Q: What does LDA give for rutile TiO₂ with 2 Al_Ti and 1 V_O per 16-f.u. cell (lowest arrangement found, (110) film at -1% biaxial strain, space group Fmm2, the ideal rutile cell's axes a ≤ b) (remark: the same calculation in PBEsol on the r2SCAN+rVV10 structure missed its lab check; the rutile cell can't hold a distortion that may lower it; for one orientation of the dopants)?
A: The high-frequency dielectric constant along a is 6.22, the optical dielectric constant along the b axis is 6.22 and the optical permittivity ε∞ along c is 7.62.

Task: estimate the r²SCAN result for an O vacancy holding one H in amorphous InGaZnO4 (charge -1, with H bonded to Zn at 1.61 Å, Zn at 2.00 Å, and 2.47 Å from the nearest O) (remark: a learned potential made the glass; this method's wavenumbers just missed their lab check).
Answer: highest H vibrational frequency in the harmonic approximation 1614 cm^-1 and H Bader charge -0.43 e